Crystal  Space group  Method  Result
BiSb<sub>5</sub>  Cc  r²SCAN+rVV10  plasma frequency 1.46 eV; rms Fermi velocity ⟨v_F²⟩^(1/2) 6.55 ×10⁵ m/s; interconnect figure of merit ρλ 158 ×10⁻¹⁶ Ω m²; smallest principal plasma frequency 1.40 eV; largest principal plasma frequency 1.54 eV; product of resistivity and electron mean free path along the most favourable axis 137 ×10⁻¹⁶ Ω m²
CaNF  C2/m  r2SCAN meta-GGA  G 34.1 GPa; Young modulus 89.5 GPa; Poisson's ratio 0.31; ρ<sub>calc</sub> 2.98 g cm⁻³; incompressibility K 76.2 GPa; universal anisotropy index A^U 0.93
Sc<sub>2</sub>Ti<sub>4</sub>Cu<sub>3</sub>N<sub>3</sub>  C2/c  r2SCAN meta-GGA  average Bader volume per Sc atom 11.0 Å³; average Bader volume per Ti atom 9.8 Å³; average Bader volume per Cu atom 19.5 Å³; average Bader volume per N atom 11.9 Å³
Ba<sub>2</sub>Sc<sub>2</sub>Ge<sub>2</sub>O  I4/mmm  r²SCAN+rVV10  C<sub>abs</sub>/V of a small sphere in water (400–700 nm) 15 μm²/μm³; C<sub>abs</sub>/V of a small sphere in water (700–1350 nm) 5.1 μm²/μm³